Simulation summary

MoSe2, sheet, +3% biaxial strain in its plane
functional: MS2
remark: without LO-TO splitting
highest-frequency Γ mode without LO–TO splitting: 349 1/cm